DFT results

Task: estimate the r²SCAN+rVV10 result for a random alloy of Hf0.619Mo0.381S2 (P-3m1).
Answer: mean nearest neighbour distances (Hf–S) 2.53 Å and mean nearest neighbour distances (Mo–S) 2.47 Å

Task: estimate the r²SCAN result for a random alloy of V0.75Mo0.25 (Im-3m).
Answer: mean nearest neighbour distances (V–V) 2.61 Å, mean nearest neighbour distances (V–Mo) 2.62 Å and mean nearest neighbour distances (Mo–Mo) 2.65 Å

Task: estimate the r²SCAN result for a substitutionally disordered alloy of FeCo0.233Si0.767 (Pm-3m, #221).
Answer: mean nearest neighbour distances (Fe–Co) 2.41 Å and mean nearest neighbour distances (Fe–Si) 2.38 Å

Q: What does r²SCAN+rVV10 give for a substitutionally disordered alloy of Sn0.758Zr0.242Se2 (P-3m1, #164)?
A: The mean nearest neighbour distances (Sn–Se) is 2.71 Å and the mean nearest neighbour distances (Zr–Se) is 2.71 Å.

Q: What does r²SCAN+rVV10 give for a random alloy of Hf0.886Zr0.114S2 (P-3m1)?
A: The mean nearest neighbour distances (Hf–S) is 2.54 Å and the mean nearest neighbour distances (Zr–S) is 2.56 Å.

Q: What does r²SCAN give for a substitutionally disordered alloy of LaAuGeSn (Sn content 75%) (P6_3mc, #186)?
A: The mean nearest neighbour distances (Au–Ge) is 2.67 Å and the mean nearest neighbour distances (Au–Sn) is 2.79 Å.

Q: What does r²SCAN give for a substitutionally disordered alloy of Si2.833Te0.167N4 (P6_3/m, #176)?
A: The mean nearest neighbour distances (Si–N) is 1.74 Å and the mean nearest neighbour distances (Te–N) is 2.08 Å.

Task: estimate the r²SCAN result for a substitutionally disordered alloy of SrGa1.5Al2.5O7 (C2/c, #15).
Answer: mean nearest neighbour distances (Ga–O) 1.84 Å and mean nearest neighbour distances (Al–O) 1.77 Å

Q: What does r²SCAN give for a substitutionally disordered alloy of (In0.896Al0.104)2O3 (R-3c, #167)?
A: The mean nearest neighbour distances (In–O) is 2.19 Å and the mean nearest neighbour distances (Al–O) is 2.01 Å.

Task: estimate the r²SCAN+rVV10 result for a substitutionally disordered alloy of (Bi0.639In0.361)2Se3 (R-3m, #166).
Answer: mean nearest neighbour distances (Bi–Se) 2.96 Å and mean nearest neighbour distances (In–Se) 2.82 Å

Task: estimate the r²SCAN+rVV10 result for a substitutionally disordered alloy of Mo(Te0.9665O0.0335)2 (P6_3/mmc, #194).
Answer: mean nearest neighbour distances (Mo–Te) 2.72 Å and mean nearest neighbour distances (Mo–O) 2.06 Å

Q: What does r²SCAN give for a substitutionally disordered alloy of Ta0.75Y0.25B2 (P6/mmm, #191)?
A: The mean nearest neighbour distances (Ta–B) is 2.48 Å and the mean nearest neighbour distances (Y–B) is 2.52 Å.

Task: estimate the r²SCAN+U result for a substitutionally disordered alloy of YV0.5Mn0.5O3 (Pnma, #62).
Answer: mean nearest neighbour distances (V–O) 2.01 Å and mean nearest neighbour distances (Mn–O) 2.04 Å

Q: What does r²SCAN+rVV10 give for a substitutionally disordered alloy of AgGa(Te0.75S0.25)2 (I-42d, #122)?
A: The mean nearest neighbour distances (Ag–Te) is 2.78 Å, the mean nearest neighbour distances (Ag–S) is 2.55 Å, the mean nearest neighbour distances (Ga–Te) is 2.62 Å and the mean nearest neighbour distances (Ga–S) is 2.33 Å.

Task: estimate the r²SCAN result for a random alloy of AgGa0.733Rh0.267O2 (R-3m).
Answer: mean nearest neighbour distances (Ga–O) 2.00 Å and mean nearest neighbour distances (Rh–O) 2.04 Å

Q: What does r²SCAN give for a substitutionally disordered alloy of (Ti0.75Cr0.25)2AlC (P6_3/mmc, #194)?
A: The mean nearest neighbour distances (Ti–C) is 2.09 Å and the mean nearest neighbour distances (Cr–C) is 2.03 Å.

Q: What does r²SCAN give for a substitutionally disordered alloy of GaPAs (As content 37.5%) (P6_3mc, #186)?
A: The mean nearest neighbour distances (Ga–P) is 2.37 Å and the mean nearest neighbour distances (Ga–As) is 2.44 Å.

Q: What does r²SCAN give for a random alloy of Sc2Ge0.2Si1.8O7 (C2/m)?
A: The mean nearest neighbour distances (Ge–O) is 1.73 Å and the mean nearest neighbour distances (Si–O) is 1.63 Å.

Q: What does r²SCAN+U give for a substitutionally disordered alloy of Sr2V0.5Cr0.5O4 (I4/mmm, #139)?
A: The mean nearest neighbour distances (V–O) is 1.89 Å and the mean nearest neighbour distances (Cr–O) is 1.97 Å.

Q: What does r²SCAN give for a substitutionally disordered alloy of Sr(Gd0.125Y0.875)2O4 (Pnma, #62)?
A: The mean nearest neighbour distances (Gd–O) is 2.32 Å and the mean nearest neighbour distances (Y–O) is 2.29 Å.

Q: What does r²SCAN give for a substitutionally disordered alloy of Ba3V1.5As0.5O8 (R-3m, #166)?
A: The mean nearest neighbour distances (V–O) is 1.71 Å and the mean nearest neighbour distances (As–O) is 1.69 Å.

Q: What does r²SCAN give for a substitutionally disordered alloy of AgGa(S0.896Se0.104)2 (I-42d, #122)?
A: The mean nearest neighbour distances (Ag–S) is 2.56 Å, the mean nearest neighbour distances (Ag–Se) is 2.66 Å, the mean nearest neighbour distances (Ga–S) is 2.29 Å and the mean nearest neighbour distances (Ga–Se) is 2.40 Å.

Q: What does r²SCAN give for a random alloy of Hf0.5Sc0.5Ge2 (Cmcm)?
A: The mean nearest neighbour distances (Hf–Ge) is 2.89 Å and the mean nearest neighbour distances (Sc–Ge) is 2.89 Å.

Task: estimate the r²SCAN result for a substitutionally disordered alloy of ZnGe0.75Si0.25As2 (I-42d, #122).
Answer: mean nearest neighbour distances (Ge–As) 2.44 Å and mean nearest neighbour distances (Si–As) 2.37 Å

Q: What does r²SCAN give for a substitutionally disordered alloy of CuAl0.233Rh0.767O2 (R-3m, #166)?
A: The mean nearest neighbour distances (Al–O) is 1.92 Å and the mean nearest neighbour distances (Rh–O) is 2.05 Å.

Task: estimate the r²SCAN result for a substitutionally disordered alloy of Be0.967Ag0.033Se (F-43m, #216) (remark: Its Ag was calculated without spin, though such an ion may have a moment. In our three tests the state with spin was the lower, so these values may be a wrong state's).
Answer: mean nearest neighbour distances (Be–Se) 2.24 Å and mean nearest neighbour distances (Ag–Se) 2.52 Å

Q: What does r²SCAN+U give for a substitutionally disordered alloy of GdTi0.25Ga0.75O3 (Pnma, #62)?
A: The mean nearest neighbour distances (Ti–O) is 2.04 Å and the mean nearest neighbour distances (Ga–O) is 1.99 Å.

Task: estimate the r²SCAN result for a substitutionally disordered alloy of La3Ta0.2Sb0.8O7 (Cmcm, #63).
Answer: mean nearest neighbour distances (Ta–O) 2.00 Å and mean nearest neighbour distances (Sb–O) 2.00 Å

Q: What does r²SCAN give for a substitutionally disordered alloy of (Ta0.25Cr0.75)2AlC (P6_3/mmc, #194)?
A: The mean nearest neighbour distances (Ta–C) is 2.11 Å and the mean nearest neighbour distances (Cr–C) is 2.02 Å.

Task: estimate the r²SCAN result for a substitutionally disordered alloy of Co2Fe0.25Hf0.75Al (Fm-3m, #225).
Answer: mean nearest neighbour distances (Co–Fe) 2.49 Å and mean nearest neighbour distances (Co–Hf) 2.59 Å

Task: estimate the r²SCAN result for a substitutionally disordered alloy of AlPAs (As content 10.8%) (F-43m, #216).
Answer: mean nearest neighbour distances (Al–P) 2.37 Å and mean nearest neighbour distances (Al–As) 2.44 Å

Task: estimate the r²SCAN+rVV10 result for a random alloy of Ge0.867Mg0.133Te (R3m).
Answer: mean nearest neighbour distances (Ge–Te) 3.01 Å and mean nearest neighbour distances (Mg–Te) 2.99 Å